Q: What does r2SCAN molecular dynamics give for one impact of a neutral 25 eV He atom on clean W(100) (incident along the normal, on a line that passes 0.35 Å from W 1.5 Å below the top and 1.87 Å from W 3.1 Å below the top, slab at 0 K, depths below the host's highest atom, negative above it) (remark: one trajectory, not a mean)?
A: The projectile KE after 11.1 fs is 3.19 eV, the projectile KE after 13.3 fs is 17.10 eV, the projectile KE after 18.5 fs is 18.63 eV, the projectile KE after 22.6 fs is 21.89 eV, the projectile KE after 26.5 fs is 22.32 eV and the projectile KE after 30.5 fs is 22.42 eV.

Task: estimate the r2SCAN molecular dynamics result for one impact of a neutral 15 eV Ar atom on clean Si(100) (p(2×2), buckled dimers) (incident along the normal, aimed at a point 0.1 Å from the middle of the widest gap between the top atoms, on a line that passes 2.00 Å from Si 1.4 Å below the top and 0.10 Å from Si 2.7 Å below the top, slab at 0 K, depths below the host's highest atom, negative above it) (remark: one trajectory, not a mean).
Answer: projectile KE after 87.7 fs 0.03 eV, projectile KE after 212.7 fs 0.04 eV, projectile KE after 338.7 fs 0.24 eV, projectile KE after 464.7 fs 0.39 eV and projectile KE after 587.7 fs 0.49 eV